First-principles data

hybrid DFT (HSE06) gives Cu2BeBrCl3 (space group Cm) a volume of 22 Å³/atom.
rVV10 predicts that PtMoTe4 (space group P-3m1) has a density of states within about 0.2 eV of the Fermi level of 0.604 states/eV per atom, a spin polarisation near the Fermi level of 22.93 % and a largest spin moment on one atom of 0.184 μB.